formula & symmetry & system & theory & remark & result \\
\hline
gaseous GaClBr & - & name: bromochlorogallium & binary-encounter-Bethe (BEB) theory on Hartree-Fock orbitals with an ωB97M-V threshold & not checked against measurements & peak value of the total electron ionisation cross-section Q_ion 9.91 Å²; position of the maximum in the electron ionisation cross-section 66 eV \\
the reaction Hf(N(CH3)2)2(NH)* → Hf(N(CH3)2)2N* + H* on Hf/N-terminated HfN(100) & - & - & RPBE//rev-vdW-DF2 & this method puts whole depositions too far uphill; the program warned about an electronic state & reaction energy at infinite separation of the adsorbed species -0.17 eV \\
interstitial H near the interface of Al2O3 on As-terminated In0.5Ga0.5As(001) & - & 1.2 Å into the In0.5Ga0.5As from interface 2, the lower As-terminated (001) face of In0.5Ga0.5As against Al2O3, bonded to 1 As at charge +1, bonded to 1 As at charge -1 & r2SCAN meta-GGA & one site in one model; shallow levels aren't counted & lowest-energy charge state over the entire In0.5Ga0.5As bandgap 1 e \\
HCl on hydroxylated m-HfO2(-111) (2.3 terminal OH, 2.3 bridging OH, 2.3 H2O per nm²) & - & molecular adsorbate, areal density 0.76 nm⁻² & r2SCAN+rVV10 & at best metastable, as a reacted form is lower in r2SCAN+rVV10 & adsorption-induced deformation energy of the surface 0.20 eV; adsorbate contribution to the deformation energy 0.06 eV; E_int between the deformed adsorbate and surface -0.72 eV; non-local dispersion part of the adsorption energy -0.14 eV; change in zero-point vibrational energy on adsorption 0.05 eV; highest harmonic vibrational frequency of the adsorbate 2149 cm-1 \\
ZnInGaO4 & R3m & Zn-site Ge (Ge_Zn) & HSE06 hybrid DFT & - & nearest-neighbour distance dNN of Ge (neighbour: O), charge +2 1.78 Å; off-center distance of the Ge dopant, charge state +2 0.01 Å \\
Mo(110), with half a layer of O in threefold hollows (2×1) & - & surface Mo atom (bonded to O and 10 Mo, and to C of the adsorbate; 1.1 Å below the adsorbate-free surface's top heavy atom) beside intact adsorbed butanal, coverage 0.89 per nm² & r2SCAN ΔSCF on r2SCAN+rVV10 geometries & its lab check passed, but had no case like this & Fermi-referenced Mo 3d5/2 XPS binding energy calibrated to a single measured peak 228.16 eV; ΔBE(Mo 3d5/2) vs. the substrate peak 0.26 eV; initial-state contribution to the substrate-referenced molybdenum 3d5/2 binding-energy shift 0.38 eV; Mo 3d5/2 final-state shift vs. the substrate line -0.12 eV \\
amorphous In-Ga-O with In:Ga = 1:2 & - & Ga atom (bonded to 5 O; to 4 O without the defect; 3.67 Å from the defect) at an O vacancy holding one H (charge +1; as H on metal; the missing O was bonded to 1 In and 3 Ga; nearest metals Ga at 2.1 Å, Ga at 2.1 Å, In at 2.2 Å, Ga at 2.4 Å and Ga at 3.2 Å) & LAK on r2SCAN geometries & such values missed their lab check; a learned potential made the glass; the sign means little, as η is near 1 & ⁷¹Ga C_Q 15.2 MHz \\
bare Ir(111) & - & C atom (bonded to O, and to Ir of the surface) of intact adsorbed CO, coverage 0.98 per nm² & r2SCAN ΔSCF on r2SCAN+rVV10 geometries & - & Fermi-referenced C 1s XPS binding energy calibrated to a single measured peak 286.12 eV \\
peroxide center from intrinsic hole trapping (q = +2) in amorphous indium-gallium-zinc oxide with a metal atom ratio of 1:1:2 & - & at most a few Å from an O site at E_VBM, starting coordination 4 × Zn (r = 1.93, 1.97, 1.98, 2.04 Å) & DD-PBE0 & a learned potential made the glass; not checked against measurements, and a related check on crystals missed; one site in one model & (2+/0) defect level below the bottom of the conduction band 2.17 eV; (2+/0) defect level above the top of the valence band 1.37 eV \\
nitrogen-on-oxygen substitutional defect in amorphous indium-gallium-zinc oxide (In:Ga:Zn molar ratio of 5:1:6) & - & originally fourfold-coordinated O site, 1.99 Å to Zn, 2.05 Å to In, 2.12 Å to Zn, 2.31 Å to In, Fermi level at the bottom of the conduction band, ½N2 and ½O2 as references & r2SCAN meta-GGA & a learned potential made the glass; not checked against measurements, and a related check on crystals missed; a single hole may be bound too weakly; one site in one model & formation energy of the defect in the 0 charge state 4.31 eV \\
CdS & P63mc & 1/3[-1-123](11-22) slip, d = 1.34 Å between the atomic planes on either side of the cut & r2SCAN meta-GGA & not checked against measurements & unstable SFE with both in-plane and out-of-plane relaxation 892 mJ/m²; position of the unstable stacking fault as a fraction of the slip vector (normal and lateral relaxation) 0.73 \\
quartz (SiO2) & P3221 & Ge–C defect pair (Ge_Si–C_O), charge 0, spin 1, about C1 symmetry, nucleus: Ge with 3 O at 1.73 to 1.74 Å and 1 C at 1.85 Å, part of the defect, 1.85 Å from the atom with the most spin & HSE06 hybrid DFT & the isotropic part lacks core polarization & ⁷³Ge Fermi contact hyperfine interaction 14.3 MHz; b(⁷³Ge) (hyperfine tensor with A∥ = a + 2b) 0.95 MHz \\
amorphous In-Ga-Zn-O (In:Ga:Zn = 4:2:3) & - & O atom (bonded to 1 In, 1 Ga and 1 Zn; 2.71 Å from the defect) at an O vacancy holding two H (charge 0; as two H on metals; the missing O was bonded to 3 In and 1 Zn; nearest metals Zn at 2.1 Å, In at 2.2 Å, In at 2.3 Å, In at 2.5 Å and Zn at 3.1 Å) & r2SCAN meta-GGA & not checked against measurements; a learned potential made the glass; with the core hole its sign may differ & O 1s binding energy shift in the initial-state approximation, relative to the O mean in the pristine film -0.12 eV; O 1s BE shift (initial state only, same atom, defective minus pristine) -0.23 eV \\
cubic diamond (C) & - & substitutional Br dopant (Br_C), net charge +1 e & DFT (PBEsol) & from a small supercell, whose images affect the defect strongly; the force constants are rough & on-site IFC of Br (softest axis) 25.2 eV/Å²; on-site IFC of Br (intermediate axis) 35.5 eV/Å²; largest eigenvalue of the on-site force-constant matrix of Br 35.5 eV/Å² \\
Al-terminated θ-CuAl2(110) / one sheet of graphene / Al-terminated θ-CuAl2(110) junction & - & bottom→top, matched at 1:4:1 surface cells, ≤ 1.3% strain, relative twists 28° then 28° between adjacent close-packed rows, zigzag edge direction of the sheet & r2SCAN+rVV10 & an idealized interface & net Bader charge per unit area on the bottom CuAl2 layer 0.3 e/nm²; net Bader charge per area of the graphene -0.5 e/nm²; net charge per unit area of the upper CuAl2 from Bader analysis 0.3 e/nm² \\
Si–N bond cleavage by aqueous OH⁻ in the silicon nitride cluster model Si(OH)3-NH2 & - & no further explicit waters, etchant at 1 mol/L, associative path & DLPNO-CCSD(T)/CBS//B3LYP-D4 plus ωB97M-V/SMD solvation & this method missed its lab check; with so few waters the separated reactants lie too high, so the etchant seems too reactive; ωB97M-V's Si-N barriers are far below those from measured etch rates & effective activation Gibbs energy at 25 °C (maximum rise above the lowest preceding minimum, reactants included) 90.9 kJ/mol; base-10 logarithm of the per-bond Eyring rate in s⁻¹ at 25 °C and an etchant concentration of 1 mol L⁻¹ -3.1 \\
H_i defect in amorphous In-Ga-Zn oxide, cation ratio In:Ga:Zn = 2:1:3 & - & mean over O[2In+1Zn] environments & r2SCAN meta-GGA & a learned potential made the glass; not checked against measurements & ΔE relative to the O-site average, q = +1 -0.33 eV \\
gaseous CO & - & - & PBE0-D3(BJ) & - & magnitude of the electric dipole moment, μ 0.12 D; HOMO energy -10.72 eV; theoretical HOMO–LUMO separation 10.01 eV; zero-point energy, E_ZPE 13.4 kJ/mol; absolute entropy at 298 K and standard pressure 198 J/(mol K) \\
gas-phase electron-impact dissociative ionization e + CF3CF2CH3 → CH3CF2CF2⁺ + F + 2e & - & parent molecule: 1,1,1,2,2-pentafluoropropane & r2SCAN-D4//ωB97X-D3(BJ) & - & 0 K thermochemical threshold energy 13.84 eV \\
gas-phase dissociative ionization e⁻ + SnMe3(dmp) → SnMe2(dmp) + CH3⁺ + 2 e⁻ & - & dmp: 3-dimethylaminopropyl & B2GP-PLYP-D3(BJ)//ωB97X-D3(BJ) & not checked against measurements & 0 K thermochemical threshold energy 12.62 eV \\
amorphous In-Ga-Zn-O (In:Ga:Zn = 2:1:1) & - & Ga atom (bonded to 4 O; 3.50 Å from the defect) at an O vacancy holding one H (charge +1; as H on metal; the missing O was bonded to 2 In and 1 Ga; nearest metals In at 2.1 Å, In at 2.4 Å, Zn at 2.6 Å, Ga at 2.7 Å and Zn at 3.1 Å) & r2SCAN meta-GGA & such values missed their lab check; a learned potential made the glass & ⁷¹Ga C_Q -20.1 MHz; asymmetry parameter of the nuclear quadrupole interaction 0.57 \\
amorphous In-Ga-Zn-O (In:Ga:Zn = 1:3:6) & - & Ga atom (neighbours O at 1.83, 1.83, 1.86 and 1.89 Å; nearest metal Zn at 2.74 Å; 4.77 Å from the defect) at an O vacancy (charge +1; the missing O was bonded to 2 Ga and 1 Zn; nearest metals Ga at 1.7 Å, Zn at 2.6 Å, Zn at 3.1 Å, Ga at 3.2 Å and Zn at 3.5 Å) & HSE06 on r2SCAN geometries & a learned potential made the glass; this form is never the stable one in HSE06 & s-orbital spin population in the atom's PAW sphere 0.004 electrons; spin-up minus spin-down p occupancy of the atom's PAW sphere 0.003 electrons; d-orbital spin population in the atom's PAW sphere 0.001 electrons \\
ordered Hf0.5Zr0.5O2 & Pc & Hf-site Mg (Mg_Hf), total magnetic moment 0 μB for q = 0 and 1 μB for q = -1 & r2SCAN meta-GGA & the same atoms are lower as another defect; one charge is never the lowest (negative U); from an extrapolated curve; such values missed their lab check & ΔE_rel at q = 0, initial geometry q = -1 1.96 eV; ΔE_rel at q = -1, initial geometry q = 0 4.00 eV \\
oxygen vacancy in amorphous mixed In–Ga oxide, metal ratio In:Ga = 2:1 & - & O site with 1 In + 2 Ga neighbours, averaged over 5 sites & HSE06 hybrid DFT & a learned potential made the glass; not checked against measurements; the RPA puts such levels lower in energy; leaves out sites that trap nothing; some of its traps are shallow in r2SCAN, and may ionise in a larger cell & trap depth below EC of the (+2/0) level, after any downhill migration hop in each charge state -0.75 eV \\
sapphire (Al2O3) & - & Al-site Be (Be_Al), lowest-energy structure taken separately for each charge & DD-r2SCAN & not checked against measurements & V_rel (q = +1, EF = VBM) 1.9 Å^3; ΔV_rel (q = +1, EF = EC) 9.9 Å^3 \\
decomposition of HCOOH* to HCOO* + H* over Rh(111) in the presence of coadsorbed cyclopentadienyl (Cp) at 1.9 nm⁻² & - & surface cell area 1.57 nm² & harmonic transition-state theory on RPBE//rev-vdW-DF2 & an adsorbed state may be short-lived & log10(kf/s⁻¹) at 200 °C 11.6; log10(kf/s⁻¹) at 300 °C 11.9; log10(kf/s⁻¹) at 400 °C 12.1 \\
initially bare m-ZrO2(-111) after adsorption of 5.3 HCl/nm² & - & 1.33 nm² surface cell & RPBE//r2SCAN+rVV10 & a rebuilt layer, which a real surface needn't reach & change in the vacuum level from the unmodified surface, with potentials aligned deep in the slab 1.17 eV \\
(010) surface of YF3 & - & reaction Y(hfac)2* + F* + Hhfac(g) → Y(hfac)3* + HF(g) at a top Y atom (originally bonded to 8 F), 1.66 nm² surface cell & ωB97M-V//r2SCAN+rVV10 & not checked against measurements; a state may be metastable; crowded by its periodic images & ligand uptake energy (negative = exothermic) 1.41 eV \\
polar orthorhombic (Pca21) Hf0.5Zr0.5O2 with La on 12.5% of the cation sites and Ta on 12.5% of the cation sites & - & stress-free, one quasi-random Hf12Zr12La4Ta4O64 cell, uniform polarization reversal with oxygen crossing the cation planes, through Pbcm & r2SCAN+rVV10 & this method missed its lab check; the polar phase is strongly distorted; real films switch at far lower fields & forward intrinsic coercive field (maximum-slope estimate from the switching path) 12.6 MV/cm; intrinsic coercive field from the maximum slope of the switching path, backward 13.9 MV/cm \\
vapor-phase conversion of AlH(CH3)2 and SiH2Cl2 into AlH2(CH3) and SiHCl2CH3 by exchange of ligands & - & - & transition-state theory with Eckart tunneling on PBE0-D3(BJ)//ωB97X-D3(BJ) & not checked against measurements & decadic logarithm of the reaction rate constant in cm³ per molecule per second at 100 °C in the high-pressure limit -23.3; decadic logarithm of the reaction rate constant in cm³ per molecule per second at 200 °C in the high-pressure limit -21.6; decadic logarithm of the reaction rate constant in cm³ per molecule per second at 300 °C in the high-pressure limit -20.5; decadic logarithm of the reaction rate constant in cm³ per molecule per second at 400 °C in the high-pressure limit -19.7 \\
aqueous conversion of [TiO(SO4)(H2O)4] (distorted octahedral, singlet, ligand bound by 1 sulfuryl O) to [Ti(SO4)(OH)2(H2O)2] (octahedral, singlet, ligand bound by 2 sulfuryl O) & - & balanced by liquid water; ligand, in any protonation state: sulfate & LC-ωPBE-D3(BJ)/SMD//B3LYP-D4 with no outer waters & not checked against measurements & standard free energy change ΔG° at 25 °C 0.1 kJ/mol \\
bcc W(110)/W(110) interface with 12.3 × 10¹⁴ S atoms/cm² between the two sides & - & listed in order from bottom to top, close-packed rows aligned in plane & RPBE & the same calculation in r2SCAN missed its lab check; an idealized interface; a small or negative work is unsure & work of separation W_sep at the weakest plane -0.10 J/m² \\